| Crystal | System | Functional | Remark | Average interatomic distance in the bonds that stretch [Å] | Axial component of the bond's Cartesian interatomic force constant [eV/Å²] | Portion of the band attributable to the stated motion [%] |
|---|---|---|---|---|---|---|
| hydroxylated α-cristobalite SiO₂(101) (single silanols, 4.9 OH/nm²) | band of the Si-O stretch of O bonded to Hf and Si (mixed with the Hf-O stretch of O bonded to Hf and Si; one mode per cell) at the reacting site after the step O-HfCl3* + O → O-HfOCl2* + Cl (earlier: HfCl4 binds at O-H and loses Cl as HCl), lateral cell size 1.6 nm² | r²SCAN+rVV10 | the product may have lower forms | 1.622 | 23.9 | 47 |